formula; symmetry; theory; surface energy [J/m²]
monoclinic LiCaAlN₂(111̄) surface; No. 10; r²SCAN; 0.96